Simulation summary

## 4H-SiC, Hf on the C site (Hf$_\text{C}$), 4H crystal, +2 charged defect, Hf relaxes away from the C h-site, interstitial-like with an adjacent vacancy, no scattering by free electrons or holes, direction-averaged
HSE06 (partly with r2SCAN force constants) + T-matrix and Boltzmann transport results
remark: the same calculation in r2SCAN missed its lab check on dopants that give free carriers; the defect's scattering is probably a little low; from a small supercell, whose images affect the defect strongly
defect concentration for a 10% reduction in lattice thermal conductivity at 300 K: 6.4e+17 per cm³
defect concentration for a 50% reduction in lattice thermal conductivity at 300 K: 1.3e+19 per cm³